First-principles data

With harmonic transition-state theory on r2SCAN+rVV10//rev-vdW-DF2, we obtain for the elementary step Ir(C₂H₄)₂* + * → Ir(C₂H₄)* + C₂H₄* on Ir(111) (remark: the same calculation in rev-vdW-DF2 missed its lab check on barriers) a log10 k_fwd (s⁻¹) at 200 °C of 9.7, a log10 k_fwd (s⁻¹) at 300 °C of 10.2, a log10 k_fwd (s⁻¹) at 400 °C of 10.5 and a log10 of the reverse rate constant in s⁻¹ at 300 °C, per site at unit coverages of 8.4.
Calculations on BH₂Cl* on Rh(111) with rev-vdW-DF2 (remark: this method missed its lab check on binding energies; some starts fell apart, so it may be short-lived) yield a ΔG_ads (harmonic approximation, 200 °C, 10 Pa) of -1.11 eV, a ΔG_ads (harmonic approximation, 300 °C, 10 Pa) of -0.85 eV and a ΔG_ads (harmonic approximation, 400 °C, 10 Pa) of -0.61 eV.